DFT results

Q: What does r²SCAN+rVV10 give for interstitial Fe in α-As2Te3 (space group C2/m) (remark: this charge state isn't settled)?
A: The nearest-neighbor Fe-As distance (charge state +2) is 2.43 angstrom, the nearest-neighbor Fe-As distance (charge state +1) is 2.39 angstrom and the nearest-neighbor Fe-As distance (charge state 0) is 2.39 angstrom.